| formula | system | theory | remark | separation above the conduction band edge of the valley at 0.33 of the way from Γ to Z, undoped host [eV] |
|---|---|---|---|---|
| Si3Ge (space group P-4m2) in which Te replaces 1.56% of the Ge atoms (1.9×10²⁰ cm⁻³) | ordered alloy, neutral dopants in a periodic supercell, undoped r2SCAN lattice parameters, without SOC | TASK on r2SCAN geometries | not checked against measurements; its carriers are neither clearly free nor bound | 0.254 |